{"formula": "SrCa2PbTeSe3", "sg": "Pm", "xc": "G0W0+BSE", "index of refraction at 589 nm (excitons included)": 2.862}
{"formula": "MgC2", "sg": "P42/mnm", "case": "biaxial ε∥ = +1%, (001) plane", "xc": "LDA", "computed band gap [eV]": 2.28}
{"formula": "K2Na2SeTe", "sg": "P4mm", "xc": "PBEsol", "B0 [GPa]": 20}
{"formula": "MgGa2Ge", "sg": "P4/mmm", "xc": "PBEsol", "ΔHf [eV per atom]": -0.05}